bare Pt(111) substrate, ordered monolayer of the amine C8H19N (R-NH2 → RNH2*, R = octyl), molecules packed at 4.28 per nm², 2 to a cell; optB88-vdW on rev-vdW-DF2 geometries (remark: not checked against measurements); energy change per molecule on reaction of the gas with the uncoated surface (negative if energy is released): -1.86 eV
bare Al(111) substrate, ordered monolayer of the thiol C7H8S (R-SH → RS* + ½ H2, R = benzyl), molecules packed at 3.63 per nm², 1 to a cell; optB88-vdW on rev-vdW-DF2 geometries (remark: not checked against measurements; a thicker slab binds a little more weakly); energy change per molecule on reaction of the gas with the uncoated surface (negative if energy is released): -1.76 eV
adsorbate-free AlN(10-10), ordered monolayer of the carboxylic acid C7H5F9O2 (R-COOH → RCOO* + H*, R = 1H,1H,2H,2H-perfluorohexyl, H* on a surface anion), molecules packed at 2.16 per nm², 1 to a cell; rev-vdW-DF2 (remark: not checked against measurements); energy change per molecule on reaction of the gas with the uncoated surface (negative if energy is released): -5.08 eV; area-normalized reaction energy with respect to the uncoated substrate and the vapor (negative values favorable): -11.0 eV/nm²
bare SnO2(110) in the rutile structure, ordered monolayer of the amine C18H39N (R-NH2 → RNH2*, R = octadecyl), molecules packed at 2.33 per nm², 1 to a cell; r2SCAN+rVV10 on rev-vdW-DF2 geometries (remark: not checked against measurements; sensitive to the slab's thickness); energy change per molecule on reaction of the gas with the uncoated surface (negative if energy is released): -3.66 eV
bare wurtzite ZnO(10-10), ordered monolayer of the carboxylic acid C19H38O2 (R-COOH → RCOO* + H*, R = octadecyl, H* on a surface anion), molecules packed at 4.47 per nm², 3 to a cell; optB88-vdW on rev-vdW-DF2 geometries (remark: not checked against measurements); energy change per molecule on reaction of the gas with the uncoated surface (negative if energy is released): -4.15 eV
adsorbate-free RuAl(110), ordered monolayer of the thiol C12H10S (R-SH → RS* + ½ H2, R = biphenyl-4-yl), molecules packed at 3.99 per nm², 2 to a cell; r2SCAN+rVV10 on rev-vdW-DF2 geometries (remark: not checked against measurements; r2SCAN+rVV10's magnetism here may be an artefact); energy change per molecule on reaction of the gas with the uncoated surface (negative if energy is released): -2.90 eV; work function Φ of the uncoated substrate: 4.81 eV
bare Co(0001) substrate, ordered monolayer of the alkyne C20H38 (R-C≡CH → RCC* + ½ H2, R = octadecyl), molecules packed at 4.76 per nm², 1 to a cell; r2SCAN+rVV10 on rev-vdW-DF2 geometries (remark: not checked against measurements); energy change per molecule on reaction of the gas with the uncoated surface (negative if energy is released): -3.40 eV; work function Φ of the uncoated substrate: 5.12 eV
bare MgO(100), ordered monolayer of the sulfonic acid C12H26O3S (R-SO3H → RSO3* + H*, R = dodecyl, H* on a surface anion), 3.25 molecules per nm², 2 per cell; rev-vdW-DF2 (remark: not checked against measurements); energy change per molecule on reaction of the gas with the uncoated surface (negative if energy is released): -2.89 eV; area-normalized reaction energy with respect to the uncoated substrate and the vapor (negative values favorable): -9.4 eV/nm²